formula & symmetry & theory & first-shell ⟨d⟩ at the Ga site [Å] \\
\hline
monoclinic Ga2Te2BrI & Cm & HSE06+D3 & 2.562 \\
monoclinic Ga4PN2Sb & Pm & r2SCAN meta-GGA & 2.022 \\
monoclinic Ga5N2PAs2 & Cm & r2SCAN meta-GGA & 2.154 \\